DFT-r2SCAN predicts that the (001) surface plane of BaIr2 in P4_332, no. 212 (t_film = 10.0 Å) has a density of states within about 0.2 eV of the Fermi level of 0.614 states/eV per atom.

DFT-r2SCAN predicts that a (101) thin film of Mn2Co4Ga2C (slab thickness of about 8 Å, indexed in the ordered cell, Co atoms nearest the surface replaced with Fe) has a density of states within about 0.2 eV of the Fermi level of 0.477 states/eV per atom, a spin polarisation near the Fermi level of -18.35 % and a largest spin moment on one atom of 3.528 μB.

DFT-r2SCAN gives Zn3TeSe2 in I212121 an onset of strong absorption (10 per μm) of 2.772 eV, a reflectance at 589 nm of 30.52 %, a refractive index at 589 nm of 3.461, an extinction coefficient at 589 nm of 0.159, a refractive index at 193 nm of 1.579 and an extinction coefficient at 193 nm of 2.246.

DFT-r2SCAN gives ordered LaAs0.5Sb0.5 in P4/mmm, no. 123 an energy of formation of -1.64 eV/atom.